DFT results

Formula & Case & Theory & Remark & Barrier for the same area of wall without the defect [eV] \\
\hline
V_O–Al_Hf defect associate at the (011) wall between head-to-tail 90° domains in polar Pca2₁ Hf$_{0.5}$Zr$_{0.5}$O$_2$ & a twin that exchanges b and c, by the operation (a,c,b), cations ordered in planes that alternate along a, charge +1, defect at (0, 0, 0) and (0.25, -0.25, -0.25) of the non-polar parent's cell, 3-fold O site, one defect per 75 Å² of wall, wall moving with oxygen staying in its cation tetrahedron & HSE06 on r2SCAN+rVV10 geometries & not checked against measurements & 0.041 \\
La_Hf–V_O pair at the 180° (100) DW in polar o-phase HfO$_2$ (Pca2_1) & tetragonal order retained and polar layers in registry across the DW, defect charge +1, sites (0.5, 0, 0.5) and (0.25, -0.25, 0.25) of the nonpolar reference cell, O site coordination 3, 1 pair/51 Å² of DW, DW propagation by intra-tetrahedral O displacement & r2SCAN+rVV10 & not checked against measurements; depends on the cell's width & 0.308 \\
Be in place of Al at the 180° domain wall on (21-30) in wurtzite AlN & an IDB* with a kink every 2½ cells, whose step moves those kinks, charge -1, one defect per 82 Å² of wall & PBEsol on r2SCAN+rVV10 geometries & not checked against measurements & 0.940 \\
O-site vacancy at the (010)-plane 180° domain wall in Pca2₁ orthorhombic HfO$_2$ & with the tetragonal pattern reversed and the polar layers in register, which is locally Pbca, charge +2, defect at (0.25, 0.75, 0.25) of the non-polar parent's cell, 3-fold O site, one defect per 53 Å² of wall, wall moving with oxygen staying in its cation tetrahedron & HSE06 on r2SCAN+rVV10 geometries & not checked against measurements & 1.934 \\
La substituting for Zn at the 180° domain wall on (21$\bar{3}$0) in wurtzite ZnO & IDB* inversion domain boundary, kinks every 2½ unit cells, wall step by motion of these kinks, defect charge +1, 1 defect per 89 Å² of wall & r2SCAN on r2SCAN+rVV10 geometries & not checked against measurements & 0.486 \\
vacancy of O at the head-to-tail 90° domain wall on (101) in tetragonal PbTiO3 & defect at (0.5, 0.5, 0) in the nonpolar prototype cell, charge +2, areal density on the wall of 1 per 89 Å² & r2SCAN+rVV10 & not checked against measurements; a lower bound & 0.043 \\
Y_Zr–V_O pair at the 180° (100) DW in polar o-phase ZrO$_2$ (Pca2_1) & with the tetragonal pattern reversed and the polar layers in register, charge +1, defect at (0, 0, 0) and (0.25, -0.25, -0.25) of the non-polar parent's cell, 3-fold O site, one defect per 51 Å² of wall, wall moving with oxygen crossing the cation plane & r2SCAN+rVV10 & not checked against measurements & 0.077 \\
Si substituting for Al at the 180° domain wall on (21$\bar{3}$0) in wurtzite AlN & IDB* with kinks every 2½ cells, wall stepping by motion of these kinks, -2% biaxial strain perpendicular to the polar axis, charge state +1, one defect per 81 Å² of wall area & r2SCAN+rVV10 & not checked against measurements & 1.251 \\
wurtzite AlN with Sc on an Al site and O on an N site, paired, at the 180° domain wall on (10$\bar{1}$0) & IDB* zigzag boundary, defect charge q = +1, at (0.333, 0.667, 0) and (0.333, 0.667, 0.5) in units of the non-polar parent's lattice vectors, sheet density of one defect per 93 Å², wall translated with a flat profile & HSE06 on r2SCAN+rVV10 geometries & not checked against measurements & 3.071 \\
Hf substituting for Al at the 180° domain wall on (21$\bar{3}$0) in wurtzite AlN & IDB* with kinks every 2½ cells, wall stepping by motion of these kinks, -2% biaxial strain perpendicular to the polar axis, charge state +1, one defect per 81 Å² of wall area & r2SCAN+rVV10 & not checked against measurements & 1.251 \\
Y in place of Hf paired with a vacancy of O at the 180° domain wall on (010) in polar orthorhombic (Pca21) Hf0.5Zr0.5O2 & with the tetragonal pattern kept and the polar layers in register, cations ordered in planes that alternate along c, charge +1, defect at (0, 0, 0) and (-0.25, -0.25, 0.25) of the non-polar parent's cell, 3-fold O site, one defect per 53 Å² of wall, wall moving with oxygen staying in its cation tetrahedron & HSE06 on r2SCAN+rVV10 geometries & not checked against measurements & 0.145 \\
interstitial proton attached to O at the 180° domain wall lying in the (100) plane of the polar o-phase (Pca2₁) of HfO$_2$ & unflipped tetragonal distortion, zero polar-layer shift across the wall, q = +1, defect at x = 0.25, y = 0.75, z = 0.25 of the nonpolar parent cell, 3-fold O site, areal density 1/(51 Å²) on the wall, wall migration with oxygen remaining in the same tetrahedral hole & r2SCAN on r2SCAN+rVV10 geometries & not checked against measurements; depends on the cell's width & 0.321 \\
Si in place of Hf at the 180° domain wall on (010) in polar orthorhombic (Pca21) HfO2 & with the tetragonal pattern reversed and the polar layers in register, which is locally Pbca, at +1% biaxial strain across the polar axis, charge 0, defect at (0, 0, 0) of the non-polar parent's cell, one defect per 53 Å² of wall, wall moving with oxygen crossing the cation plane & PBEsol on r2SCAN+rVV10 geometries & not checked against measurements & 0.836 \\
180° domain wall on (100) in tetragonal BaTiO$_3$ containing an O vacancy & epitaxially strained to SrTiO$_3$ (a and b fixed), charge state q = +2, defect at fractional coordinates (0, 0.5, 0.5) of the non-polar parent cell, one defect per 65 Å² of wall, planar wall motion & LDA on r2SCAN+rVV10 geometries & not checked against measurements; may not be converged with the cell's length & 0.350 \\
a vacancy of Al at the 180° domain wall on (11-20) in wurtzite AlN & the armchair inversion boundary, charge -3, one defect per 107 Å² of wall, wall moving held flat & PBEsol on r2SCAN+rVV10 geometries & not checked against measurements & 1.873 \\
Ta dopant on the Hf site at the 180° (010) domain wall in orthorhombic Pca2_1 HfO$_2$ & locally Pbca wall with tetragonal-mode reversal but no polar-layer shift, moving with O going through the metal plane, one q = +1 defect per 53 Å² of wall, located at (0, 0, 0) in the non-polar parent cell & r2SCAN on r2SCAN+rVV10 geometries & not checked against measurements & 0.856 \\
Y_Hf–V_O pair at the 180° (100) DW in polar o-phase HfO$_2$ (Pca2_1) & tetragonal order retained and polar layers in registry across the DW, defect charge +1, sites (0, 0, 0) and (0.25, -0.25, 0.25) of the nonpolar reference cell, O site coordination 3, 1 pair/51 Å² of DW, DW propagation by intra-tetrahedral O displacement & PBEsol on r2SCAN+rVV10 geometries & not checked against measurements; depends on the cell's width & 0.321 \\
N-bound H⁺ at the 180° (21$\bar{3}$0) DW in wz-AlN & IDB* inversion domain boundary, kinks every 2½ unit cells, wall step by motion of these kinks, defect charge +1, 1 defect per 82 Å² of wall & r2SCAN on r2SCAN+rVV10 geometries & not checked against measurements & 1.027 \\
tetragonal PbTiO$_3$ with Fe replacing Ti at the 180° domain wall on (100) & epitaxially strained to SrTiO$_3$ (a and b fixed), charge state q = -1, defect at fractional coordinates (0.5, 0.5, 0.5) of the non-polar parent cell, one defect per 65 Å² of wall, planar wall motion & r2SCAN on r2SCAN+rVV10 geometries & not checked against measurements & 0.330 \\
Nd_Li point defect in R3c LiNbO$_3$, located at the 180° domain wall with wall plane (11$\bar{2}$0) & Y-type wall, q = +2, defect at (0.25, 0.25, 0.25) in the rhombohedral cell of the paraelectric parent, 82 Å² of wall per defect & r2SCAN on r2SCAN+rVV10 geometries & not checked against measurements & 0.214 \\
C in place of N at the 180° domain wall on (10-10) in wurtzite AlN & the zigzag inversion boundary IDB*, at -2% biaxial strain across the polar axis, charge -1, one defect per 92 Å² of wall, wall moving held flat & r2SCAN on r2SCAN+rVV10 geometries & not checked against measurements & 3.798 \\
O-site vacancy at the (100)-plane 180° domain wall in Pca2₁ orthorhombic Hf$_{0.5}$Zr$_{0.5}$O$_2$ & tetragonal mode preserved across the wall, polar layers in registry, layered cation order along c, q = +2, defect at (0.25, 0.75, 0.25) in the nonpolar parent cell, 3-fold coordinated O site, one defect per 51 Å² of wall, wall motion with O remaining in its cation tetrahedron & r2SCAN on r2SCAN+rVV10 geometries & not checked against measurements; depends on the cell's width & 0.292 \\
La_Hf–V_O pair at the 180° (010) DW in polar o-phase Hf$_{0.5}$Zr$_{0.5}$O$_2$ (Pca2_1) & tetragonal distortion pattern retained, polar layers in registry, alternating cation planes along [001], q = +1, defect pair at fractional coordinates (0, 0, 0) and (0.25, -0.25, -0.25) of the nonpolar parent, 3-coordinate O site, 53 Å² of wall per pair, wall migration without oxygen leaving its cation tetrahedron & r2SCAN on r2SCAN+rVV10 geometries & not checked against measurements & 0.158 \\
Al in place of Hf paired with a vacancy of O at the 180° domain wall on (100) in polar orthorhombic (Pca21) HfO2 & with the tetragonal pattern reversed and the polar layers in register, charge +1, defect at (0, 0, 0) and (0.25, -0.25, -0.25) of the non-polar parent's cell, 3-fold O site, one defect per 51 Å² of wall, wall moving with oxygen crossing the cation plane & HSE06 on r2SCAN+rVV10 geometries & not checked against measurements & 0.097 \\
Si dopant on the Hf site at the 180° (010) domain wall in orthorhombic Pca2_1 Hf$_{0.5}$Zr$_{0.5}$O$_2$ & with the tetragonal pattern kept and the polar layers in register, cations ordered in planes that alternate along c, at +1% biaxial strain across the polar axis, charge 0, defect at (0, 0, 0) of the non-polar parent's cell, one defect per 53 Å² of wall, wall moving with oxygen staying in its cation tetrahedron & HSE06 on r2SCAN+rVV10 geometries & not checked against measurements & 0.206 \\
interstitial proton attached to O at the 180° domain wall lying in the (010) plane of the polar o-phase (Pca2₁) of Hf$_{0.5}$Zr$_{0.5}$O$_2$ & Pbca-like DW, reversed tetragonal mode, in-register polar layers, c-layered cations, q = +1, O site (CN = 3) at nonpolar parent position (0.25, 0.75, 0.25), A$_{DW}$ = 53 Å² per defect, DW motion via the through-cation-plane O path & HSE06 on r2SCAN+rVV10 geometries & not checked against measurements & 0.849 \\
N-bound H⁺ at the 180° (10$\bar{1}$0) DW in wz-GaN & zigzag-type IDB*, defect charge state +1, defect coverage of one per 99 Å² of wall, planar wall displacement & HSE06 on r2SCAN+rVV10 geometries & not checked against measurements & 3.425 \\
Mo_Nb point defect in R3c LiNbO$_3$, located at the 180° domain wall with wall plane (11$\bar{2}$0) & Y-type wall, q = +1, defect at (0, 0, 0) in the rhombohedral cell of the paraelectric parent, 82 Å² of wall per defect & r2SCAN+rVV10 & not checked against measurements & 0.212 \\
Ge substituting for Ga at the 180° domain wall on (10$\bar{1}$0) in wurtzite GaN & zigzag-type IDB*, defect charge state +1, defect coverage of one per 99 Å² of wall, planar wall displacement & PBEsol on r2SCAN+rVV10 geometries & not checked against measurements & 3.305 \\
O in place of N at the 180° domain wall on (10-10) in wurtzite AlN & the zigzag inversion boundary IDB*, at +2% biaxial strain across the polar axis, charge +1, one defect per 93 Å² of wall, wall moving held flat & LDA on r2SCAN+rVV10 geometries & not checked against measurements & 2.367 \\
Sc substituting for Ga paired with an N vacancy at the 180° domain wall on (10$\bar{1}$0) in wurtzite GaN & IDB* zigzag boundary, defect charge q = +1, at (0.333, 0.667, 0) and (-0.333, 0.333, 0) in units of the non-polar parent's lattice vectors, sheet density of one defect per 99 Å², wall translated with a flat profile & LDA on r2SCAN+rVV10 geometries & not checked against measurements & 3.459 \\
Mg in place of Al at the 180° domain wall on (10-10) in wurtzite AlN & the zigzag inversion boundary IDB*, at -2% biaxial strain across the polar axis, charge -1, one defect per 92 Å² of wall, wall moving held flat & HSE06 on r2SCAN+rVV10 geometries & not checked against measurements & 3.769 \\